Simulation summary

[HSE06 hybrid DFT] Cu4Sr2GeP3 (space group #115): N(E) within ~0.4 eV of EF = 0.237 states/eV per atom
[HSEsol] W2Mo4C5Si (space group P3m1): N(E) within ~0.4 eV of EF = 0.243 states/eV per atom
[HSE06 hybrid DFT] ZnIn5Te8 (space group C2), neutral Zn interstitial, 28-atom cell (remark: doubtful: a reported test of magnetic order or of stability may not show what is said of it): N(E) within ~0.4 eV of EF = 0.056 states/eV per atom
[DFT (PBEsol)] InZn3Ag4Sr2 (space group #21), mercury at the zinc position (8-fold site), 1 in 9: N(E) within ~0.4 eV of EF = 0.475 states/eV per atom